Simulation summary

| Crystal | System | Theory | Remark | Result |
|---|---|---|---|---|
| MoOCl4* → MoOCl3* + Cl* on Mo(110) precovered with 8.0 Cl/nm² | 1.12 nm² surface supercell | r2SCAN+rVV10//rev-vdW-DF2 | the same calculation in rev-vdW-DF2 missed its lab check on clean surfaces' barriers; the layer rearranges into a higher form than its reference, and a lower one may exist; any barrier to entering the layer is left out; only an estimate, as no saddle converged | energy of the transition state relative to the gas-phase reactant -1.43 eV |
| polar orthorhombic (Pca21) ZrO2 with Sr on 3.12% of the cation sites and W on 3.12% of the cation sites | stress-free, one quasi-random Zr30SrWO64 cell | r2SCAN+rVV10 | not checked against measurements | Hill bulk modulus 194 GPa; Hill shear modulus 102 GPa |
| the reaction SiIN(CH3)2* → N(CH3)2* + SiI* on Si-terminated tetragonal MoSi2(112) | - | harmonic transition-state theory on rev-vdW-DF2 | this method missed its lab check on barriers | log10 of the forward rate constant in s⁻¹ (200 °C) 11.8; log10 of the forward rate constant in s⁻¹ (300 °C) 12.0; log10 of the forward rate constant in s⁻¹ (400 °C) 12.2 |
| α-cristobalite SiO2(101) with 4.9 single silanols per nm² | etch step (*O)SiF3 + CF2(g) → SiF3-CF2-*O (CF2 inserting into the Si-O back bond; once the site has reacted with 2 HF), 1.63 nm² cell | rev-vdW-DF2//r2SCAN+rVV10 | not checked against measurements | adsorption energy before reaction (negative if bound) -0.34 eV; reaction energy (from the separated reactants to the product) -0.85 eV; reaction energy (from the separated reactants to the product, at the best site found) -1.04 eV |
| one Pd atom on free-standing monolayer 1T-PtSe2 with one Se vacancy in the upper face | at the transition state for passing through | r2SCAN+rVV10 | - | deformation energy of the sheet 2.35 eV |
| zinc blende ZnO with Be on 50% of the cation sites | stress-free, one quasi-random Zn24Be24O48 cell | PBEsol | not checked against measurements | lattice constant a 4.167 Å |
| amorphous InGaZnO4 of low density (5.24 g/cm³) | O atom (bonded to 2 In and 2 Zn at 1.93 to 2.16 Å), defect-free, quenched sample 2 | HSE06 on r2SCAN geometries | such values missed their lab check; a learned potential made the glass | quadrupole coupling C_Q of ¹⁷O 2.37 MHz |
| GaN in the P63mc structure containing 9.2×10²⁰ germanium impurities per cubic centimeter on 2.08% of the nitrogen lattice positions | neutral dopants arranged periodically, fixed undoped r2SCAN cell, without spin-orbit interaction | TASK on r2SCAN geometries | not checked against measurements; the valence band edge is ill-defined | computed mean energy of the majority-spin Ge p level in the gap (above the valence band edge) 0.72 eV; computed bottom of the majority-spin Ge p level in the gap (above the valence band edge) 0.62 eV; computed top of the majority-spin Ge p level in the gap (above the valence band edge) 0.79 eV; filling of the majority-spin Ge p level in the gap 100 %; share on Ge of the majority-spin Ge p level in the gap 29 % |
| In-Zn-O in the amorphous phase (In:Zn at. ratio 1:3) | Zn atom (bonded to 4 O; 3.58 Å from the defect) (the higher in coupling of 2 such) at interstitial H (charge -1; as H on metal; nearest metals Zn at 1.7 Å, Zn at 1.7 Å, Zn at 2.6 Å, Zn at 2.6 Å and Zn at 2.7 Å) | LAK on r2SCAN geometries | such values missed their lab check; a learned potential made the glass; usually not the lowest form at this charge | quadrupole coupling C_Q of ⁶⁷Zn -14.5 MHz |
| amorphous HfO2 film surface with an areal OH density of 6.7/nm² | reaction [C6H6N]* + Ru(tmm)(CO)3 → [C6H6N]Ru(tmm)(CO)2* + CO (Ru(tmm)(CO)3 = tricarbonyl(trimethylenemethane)ruthenium) at a full inhibitor layer of aniline (bound by aniline + OH* → C6H6N* + H2O; 4.2 per nm²), 1.19 nm² supercell, gas pressure 10 Pa | transition-state theory on HSE06-D3(BJ)//r2SCAN+rVV10 | not checked against measurements; from a constrained structure, not a true saddle; one patch of a glass that a learned potential made; the final products' energy is unknown; with estimated vibrations | log10 of the net rate per site in s⁻¹, ignoring competing reactions (150 °C) -49.6; log10 of the net rate per site in s⁻¹, ignoring competing reactions (250 °C) -40.2; log10 of the net rate per site in s⁻¹, ignoring competing reactions (350 °C) -33.8 |
| Ba–Bi pair (neutral atoms, isolated) | lowest-energy electronic solution found | scalar-relativistic r2SCAN | - | highest occupied orbital energy (0.4 Å apart) -2.53 eV; highest occupied orbital energy (0.45 Å apart) -2.42 eV; highest occupied orbital energy (0.5 Å apart) -1.93 eV; highest occupied orbital energy (0.6 Å apart) -2.72 eV; highest occupied orbital energy (0.7 Å apart) -3.22 eV; highest occupied orbital energy (0.8 Å apart) -3.37 eV |
| amorphous Ru30Al45O25 | melt-quenched | r2SCAN on PBEsol geometries | its elements have begun to separate, so it may depend on the cell's size; a learned potential made the glass | rough share of the projected density of states at the Fermi level (on Ru) 95 %; rough share of the projected density of states at the Fermi level (on Al) 4 %; rough share of the projected density of states at the Fermi level (on O) 2 % |
| m-ZrO2 | Ta_Zr-C_O associate, charge -1, at a 4-fold site of O, C1 symmetry, atom: the defect's C, with 1 Ta, 3 Zr and 3 O as neighbours | r2SCAN | - | single-atom (Einstein) wavenumber (stiffest axis, with all other atoms held) 831 cm-1; single-atom (Einstein) wavenumber (middle axis, with all other atoms held) 620 cm-1; single-atom (Einstein) wavenumber (softest axis, with all other atoms held) 575 cm-1 |
| initially unpassivated ruthenium (0001) surface with bromine adsorbed to an areal density of 11.9 atoms/nm² | surface unit cell of 0.76 nm² | r2SCAN+rVV10 | a rebuilt layer, which a real surface needn't reach | mean Bader charge before the modification (surface Ru bonded to 1 Br of the added atoms) -0.06 e; mean Bader charge after the modification (surface Ru bonded to 1 Br of the added atoms) 0.14 e; mean length of the intact back bonds to Ru before the modification (surface Ru bonded to 1 Br of the added atoms) 2.654 Å; mean length of the intact back bonds to Ru after the modification (surface Ru bonded to 1 Br of the added atoms) 2.645 Å |
| reaction 2 Ru(dmbd)(CO)3(g) + Si3H8(g) → Ru2Si3(s) + 6 C2H2(g) + 6 CO(g) + 8 H2(g) | dmbd: 2,3-dimethylbutadiene | CCSD(T) with measured sublimation enthalpies and rev-vdW-DF2's formation energy of the solid | - | reaction enthalpy at 298 K 12.96 eV |
| benzaldehyde adsorbed on Si(100)-(2×1), with one H on each dimer atom | coverage 0.85 per nm², intact | rev-vdW-DF2//r2SCAN+rVV10 | not checked against measurements; at best metastable, as a reacted form is lower in r2SCAN+rVV10 | adsorption energy (negative if bound) -0.39 eV |
| substitutional nitrogen impurity (N_O) in an amorphous oxide of In and Zn in the atomic ratio 1:1 | O site, originally CN = 4 with r(O–In) = 2.10, 2.14, 2.17, 2.18 Å | HSE06 | a learned potential made the glass; not checked against measurements, and a related check on crystals missed; a single hole may be bound too weakly; one site in one model | transition level below conduction band (+1/0) -0.04 eV; transition level below conduction band (0/-1) 0.95 eV; transition level above valence band (+1/0) 2.04 eV; transition level above valence band (0/-1) 1.04 eV |
| gaseous MoO2(OMe) | name: methoxodioxomolybdenum | ωB97M-V//ωB97X-D3(BJ) | - | Mo 4d share of the orbital emptied by vertical ionization 56 %; O 2p share of the orbital emptied by vertical ionization 20 %; Mo 5s share of the orbital emptied by vertical ionization 19 %; share of the orbital emptied by vertical ionization that lies outside the free atoms' occupied shells 6 %; root-mean-square radius of the orbital emptied by vertical ionization 1.4 Å |
| H-transfer step from adsorbed CH3C(CH)OH to the Rh(211) surface, CH3C(CH)OH* → CH3C(C)OH* + H* | - | harmonic transition-state theory on optB88-vdW//rev-vdW-DF2 | the same calculation in rev-vdW-DF2 missed its lab check on barriers | log10 of the forward rate constant in s⁻¹ (200 °C) 7.9; log10 of the forward rate constant in s⁻¹ (300 °C) 8.8; log10 of the forward rate constant in s⁻¹ (400 °C) 9.5; log10 of the backward rate constant in s⁻¹ (300 °C, per site at unit coverages) 6.3 |
| gaseous YH(NHMe)2 | name: hydridobis(methylamido)yttrium | ωB97M-V//ωB97X-D3(BJ) | not checked against measurements | vertical ionization energy 8.33 eV; adiabatic ionization energy 7.66 eV; adiabatic electron affinity 0.29 eV; anion vertical detachment energy 0.56 eV |
| O-transfer step from adsorbed CCCH2CH(O)O to the W(110) surface, CCCH2CH(O)O* → CCCH2CHO* + O* | - | harmonic transition-state theory on RPBE//rev-vdW-DF2 | - | log10 of the forward rate constant in s⁻¹ (200 °C) 8.4; log10 of the forward rate constant in s⁻¹ (300 °C) 9.3; log10 of the forward rate constant in s⁻¹ (400 °C) 10.0; log10 of the backward rate constant in s⁻¹ (300 °C, per site at unit coverages) 2.0 |
| near-interface V_O at the 4H-SiC(1-100)/SiO2 interface | 4.6 Å from interface 2 in a-SiO2, coordinated by 2 Si | HSE06 | one site in one model; this method missed its lab check; includes rebonding | mass-weighted displacement ΔQ between the charge states (+1/0) 19.1 amu^½ Å |
| an isolated pair of neutral Zn and Re atoms | lowest electronic state found, relative to the separate atoms | scalar-relativistic PBE0 | not checked against measurements | interaction energy (0.35 Å apart) 7870.2 eV; interaction energy (0.4 Å apart) 5316.8 eV; interaction energy (0.45 Å apart) 3724.1 eV; interaction energy (0.5 Å apart) 2675.9 eV; interaction energy (0.6 Å apart) 1420.9 eV; interaction energy (0.7 Å apart) 771.4 eV |
| the gas-phase dissociation MoCl2(PMe3)2⁻ → MoCl2(PMe3)⁻ + PMe3 | - | ωB97M-V//ωB97X-D3(BJ) | not checked against measurements; a ground state's spin is unsure | dissociation energy at 0 K 1.20 eV |